Calculated properties

Compound; Symmetry; Case; Functional; Result
Cu2ZnSnS4; I-4; +1% uniaxial strain along [001]; r2SCAN+SOC; "E_strain 0.336 meV per atom; longitudinal stress in uniaxial tension (+) or compression (−) 0.550 GPa"
ordered ZnSe0.5Te0.5; P-4m2, no. 115; +1.5% uniaxial strain along [001], other dimensions held; r2SCAN+D3(BJ); "E_strain 1.481 meV per atom; longitudinal stress in uniaxial tension (+) or compression (−) 1.164 GPa"
TiSiC2; R3m, no. 160; +1% uniaxial strain along [0001], other dimensions held; rSCAN; "E_strain 1.338 meV per atom; longitudinal stress in uniaxial tension (+) or compression (−) 3.815 GPa"
AlBP2; P3m1, no. 156; +1.5% uniaxial strain along [1-100], other dimensions held; GGA-PBEsol; "E_strain 2.115 meV per atom; longitudinal stress in uniaxial tension (+) or compression (−) 2.890 GPa"
chalcopyrite zinc silicon phosphide; I-42d, no. 122; +1.6% uniaxial strain along [100]; r²SCAN; "E_strain 1.626 meV per atom; longitudinal stress in uniaxial tension (+) or compression (−) 1.786 GPa"
BeO; P42/mnm; -2% biaxial strain in the (110) plane; Tersoff (force field); "E_strain 9.848 meV per atom; mean biaxial stress (tension positive) -9.346 GPa"
Ga2SiTe; I-42d, no. 122; +2% uniaxial strain along [001]; r²SCAN; "E_strain 2.277 meV per atom; longitudinal stress in uniaxial tension (+) or compression (−) 1.434 GPa"
KTlPb2Cl6; R3, no. 146; +1% biaxial strain in the (10-10) plane; r²SCAN; "E_strain 0.349 meV per atom; mean biaxial stress (tension positive) 0.171 GPa"
beta-gallium(II) sulfide; P63/mmc, no. 194; +2.25% uniaxial strain along [0001], other dimensions held; vdW-DF-C09; "E_strain 1.129 meV per atom; longitudinal stress in uniaxial tension (+) or compression (−) 0.689 GPa"
PdSiS3; C2/m, no. 12; -2.25% uniaxial strain along [010], other dimensions held; rVV10; "E_strain 4.911 meV per atom; longitudinal stress in uniaxial tension (+) or compression (−) -3.347 GPa"
Mg2OS; Pmmn; -0.8% biaxial strain in the (001) plane; r2SCAN+D3(BJ); "E_strain 1.368 meV per atom; mean biaxial stress (tension positive) -1.919 GPa"
ZnTiN2; I-42d; +2.25% shear strain between [001] and [100]; r²SCAN; "E_strain 1.657 meV per atom; shearing stress (τ) 1.976 GPa"
Sr6Bi3IBr2; C2/m, no. 12; +3% biaxial strain in the (001) plane; GGA-PBEsol; "E_strain 8.490 meV per atom; mean biaxial stress (tension positive) 1.168 GPa"
beta-cristobalite silica; I-42d, no. 122; +3% shear strain between [110] and [001]; PET-OMat-S+D3(BJ) (machine-learned potential); "E_strain 1.435 meV per atom; shearing stress (τ) 0.921 GPa"
MgLa2SiO6; I4/m, no. 87; +2.4% biaxial strain in the (001) plane, other dimensions held; mBEEF; "E_strain 14.06 meV per atom; mean biaxial stress (tension positive) 8.431 GPa"
BaCu2GeS4; P3121, no. 152; +0.8% biaxial strain in the (0001) plane; GGA-PBEsol; "E_strain 0.942 meV per atom; mean biaxial stress (tension positive) 0.892 GPa"
GaAl3N4; C2/m; -3% biaxial strain in the (001) plane; GGA-PBEsol; "E_strain 29.28 meV per atom; mean biaxial stress (tension positive) -19.22 GPa"
2H-tin disulfide; -; +2.4% shear strain between [0001] and [11-20]; PET-OMat-S+D3(BJ) (machine-learned potential); "E_strain 0.311 meV per atom; shearing stress (τ) 0.155 GPa"
Ba3SrNb2O9; P-3m1, no. 164; -1.5% biaxial strain in the (10-10) plane; r²SCAN; "E_strain 3.928 meV per atom; mean biaxial stress (tension positive) -2.722 GPa"
CaPd2AsP3; Imm2, no. 44; +2.4% biaxial strain in the (001) plane; r²SCAN; "E_strain 13.12 meV per atom; mean biaxial stress (tension positive) 4.186 GPa"
AlN; F-43m; -1.5% uniaxial strain along [111]; PET-OMat-S (machine-learned potential); "E_strain 3.128 meV per atom; longitudinal stress in uniaxial tension (+) or compression (−) -6.189 GPa"
L10 AuCu; P4/mmm; -1% uniaxial strain along [110]; PET-OMat-S (machine-learned potential); "E_strain 0.259 meV per atom; longitudinal stress in uniaxial tension (+) or compression (−) -0.565 GPa"
Sb3Se2; R-3m, no. 166; -3.6% biaxial strain in the (0001) plane, other dimensions held; SevenNet-l3i5 (machine-learned potential); "E_strain 24.42 meV per atom; mean biaxial stress (tension positive) -4.122 GPa"
ordered Sr0.75Ca0.25O; Pm-3m, no. 221; +1% uniaxial strain along [001]; GGA-PBEsol; "E_strain 0.751 meV per atom; longitudinal stress in uniaxial tension (+) or compression (−) 1.624 GPa"